[r2SCAN+rVV10] H/Si(100)-(2×1) with H-Si-Si-H dimers, etch step (*O)2(*SiH)SiF + HF(g) → (*O)(*SiH)SiF2 + *OH (HF breaking the Si-O back bond; O inserted in two of its back bonds), computational cell spanning 1.18 nm² in the surface plane (remark: not checked against measurements): energy change on adsorption of the intact reactant (negative if bound) = -0.41 eV, energy of the product state with respect to the non-interacting reactants = -0.62 eV
[HSE06-D3(BJ)//r2SCAN+rVV10] fluorine-terminated (0001) surface of α-quartz SiO2 (9.7 F atoms per nm²), etch step (*O)2SiF2 + CHF3(g) → (*O)SiF3 + *OCHF2 (CHF3 breaking the Si-O back bond), computational cell spanning 1.44 nm² in the surface plane (remark: not checked against measurements): energy change on adsorption of the intact reactant (negative if bound) = -0.14 eV, energy of the product state with respect to the non-interacting reactants = 1.40 eV, reaction energy at the most favourable site found (product relative to separated reactants) = 0.92 eV